DFT results

According to r2SCAN, GaCd2Pd (space group #194) has a density of electronic states at ε_F of 0.23 per eV per atom.
According to r2SCAN, Y8P3OSe4 (space group #166) has a density of electronic states at ε_F of 0.31 per eV per atom.